DFT results

According to r²SCAN, the 24 Ga atoms in melt-quenched amorphous InGaZnO4 (quench rate 3 K/ps) (defect-free, melt-quenched sample 6) (remark: not checked against measurements; a learned potential made the glass) has a one-sigma scatter of initial-state 1s BE shifts among Ga atoms of 0.20 eV, a most negative deviation of the initial-state gallium 1s binding energy from its mean of -0.26 eV and a ΔBE_max(Ga 1s) (initial-state approximation, referenced to the site average) of 0.44 eV.